Computed values

crystal	case	functional	remark	smallest-magnitude principal value of the ³¹P hyperfine tensor [MHz]	³¹P hyperfine parameter A_yy (principal value of intermediate magnitude) [MHz]	largest-magnitude principal value of the ³¹P hyperfine tensor [MHz]
gallium monophosphide	Li_{Ga}, charge -1, spin 1/2, about C3v symmetry, nucleus: P with 3 Ga at 2.31 to 2.33 Å and 1 Li at 2.33 Å, 3.94 Å from the atom with the most spin, mean of 3 alike	HSE06	the isotropic part lacks core polarization	10.3	10.5	49.6